DFT results

Fr2KGdCl6 in Fm-3m, cubic by r2SCAN+rVV10 -> m*_DOS (electrons) 24 mₑ, conduction band effective density of states Nc at 300 K 2.9e+21 per cm³, energy of the next same-spin conduction band above the lowest conduction band 0.06 eV, energy of the opposite-spin conduction band minimum above the CBM 0.97 eV, hole eff. mass 3.3 mₑ, hole density-of-states effective mass 11 mₑ
Ba3LaNb3O12 in R3m, rhombohedral by r2SCAN shifted to the HSE06 gap -> refractive index for 589 nm light polarised normal to the c axis 2.27, c-axis refractive index at 589 nm 2.20; vs experiment: Ba3LaNb3O12 (phase not stated): refractive index = 2.27 (at 589 nm, middle principal value)